Simulation summary

crystal  case  functional  remark  result
unsupported 8-cation-layer HfO2 (110) slab cleaved from the tetragonal P42/nmc phase  indices based on a 3.6 × 3.6 × 5.2 Å unit cell, bare surfaces  r²SCAN+rVV10  not checked against measurements; it may have no barrier to the lower form; only metastable; the k-mesh can miss a band edge  ionization energy of the surface with the higher vacuum level 7.54 eV; ionization energy of the surface with the lower vacuum level 7.46 eV; electron affinity referenced to the higher of the slab's two vacuum levels 3.44 eV; χ (surface with lower E_vac) 3.36 eV
unsupported 8-cation-layer Hf0.5Zr0.5O2 (112) slab cleaved from the tetragonal P42/nmc phase  orientation given in the axes of a 3.6 × 3.6 × 5.2 Å cell, Hf planes alternating with Zr planes, 1 NH3 per surface, in-plane cell area 37 Å²  one-shot HSE06 on r²SCAN+rVV10 orbitals and geometries  not checked against measurements; it may have no barrier to the lower form; sensitive to the arrangement of H; only metastable; the k-mesh can miss a band edge  ionization energy of the surface with the higher vacuum level 6.60 eV; ionization energy of the surface with the lower vacuum level 6.47 eV; electron affinity referenced to the higher of the slab's two vacuum levels 1.92 eV; χ (surface with lower E_vac) 1.79 eV; theoretical band gap (counting any surface states) 4.7 eV
isolated slab with 6 metal-atom layers built from bulk P21/c ZrO2 in the (001) orientation  dopants in the second cation layer: 1 Ca for Zr and 1 O vacancy in a bare 2×1 cell of 54 Å²  r²SCAN+rVV10  not checked against measurements; includes a move of the O vacancy to the surface; the k-mesh can miss a band edge  ionization energy (IE) on the side nearer the dopant atoms 6.95 eV; ionization energy at the surface far from the dopants 8.11 eV; surface electron affinity on the side of the slab closer to the dopants 2.75 eV; electron affinity (EA) at the face farther from the dopants 3.91 eV; theoretical band gap (counting any surface states) 4.2 eV
unsupported (10-10)-oriented slab of 5 cation layers from the P-3m1 hexagonal polymorph of La2O3  indices based on a 3.9 × 3.9 × 6.1 Å unit cell, bare surfaces  r²SCAN+rVV10  the same calculation in HSE06 missed its lab check; the k-mesh can miss a band edge  bulk-based ionization potential (IP) of the surface with higher E_vac 5.68 eV; IP (bulk VBM, lower-vacuum-level side) 5.65 eV